Computed values

* h-BN in P63/mmc, C on N's site, at the measured lattice, charge 0, spin 1/2, about D3h symmetry, nucleus: B with 2 N at 1.44 Å and 1 C at 1.51 Å, 1.51 Å from the atom with the most spin, mean of 3 alike: PBEsol on HSE06 geometries a_iso(¹¹B) -15.0 MHz, A_dip(¹¹B) (A∥ = A_iso + 2A_dip) -2.04 MHz, ¹¹B nuclear quadrupole coupling eQV_zz/h 3.88 MHz, spin density integrated over the atom's Voronoi cell 0.038 electrons